Calculated properties

- Li4Sc3SbS8 (R-3m): DFT-r2SCAN electron density of states mass 1.4 m_e, effective density of conduction states at 300 K 4e+19 per cm³, distance to the next conduction band 0.00 eV, hole mass 0.71 m_e, hole density of states mass 2.8 m_e, effective density of valence states at 300 K 1.2e+20 per cm³
- (C2H6OS)(CH2Cl2) (P-1): r²SCAN+rVV10 electron density of states mass 4.3 m_e, effective density of conduction states at 300 K 2.2e+20 per cm³, distance to the next conduction band 0.25 eV, hole mass 11 m_e, hole density of states mass 11 m_e, effective density of valence states at 300 K 9.7e+20 per cm³
- CaRhIrAs2 (I-4m2): DFT-r2SCAN colour CIELAB (L*) 73, colour CIELAB (a*) 1, colour CIELAB (b*) 3, colour CIELAB (C*) 3
- thorium molybdenum boride ThMoB$_4$ (Cmmm, #65): DFT-r2SCAN unscreened plasma energy of free electrons 2.87 eV, least unscreened plasma energy over polarisations 2.21 eV, lowest plasmon 17.88 eV, sunlight absorbed by an opaque piece 52 %, daylight through a 10 nm film 29 %, width of hyperbolic range 0.00 eV
- lead nickel fluoride PbNi$_2$F$_6$ (P-31m, #162): DFT-HSE06 calculated band gap 5.66 eV
- PrNiGe2 (Cmcm): DFT-r2SCAN elastic constant (C44) 68.4 GPa, elastic constant (C55) 54.6 GPa, elastic constant (C66) 65.6 GPa
- yttrium nickel antimonide YNi$_2$Sb$_2$ (P4/nmm, #129): DFT-r2SCAN plasma frequency 3.84 eV, rms Fermi velocity 5.34 ×10⁵ m/s, resistivity times mean free path 19.0 ×10⁻¹⁶ Ω m², lowest plasma frequency 3.43 eV, highest plasma frequency 4.02 eV, resistivity times mean free path along best axis 16.6 ×10⁻¹⁶ Ω m²
- Sr$_3$Ca$_2$(PO$_4$)$_3$F (P1, #1): DFT-r2SCAN electrons per atom (filled shells, P 3p) 1.0, band centre from the valence band top (filled shells, P 3p) -4.53 eV, electrons per atom (filled shells, O 2p) 5.1, band centre from the valence band top (filled shells, O 2p) -2.21 eV, electrons per atom (filled shells, F 2p) 5.8, band centre from the valence band top (filled shells, F 2p) -2.53 eV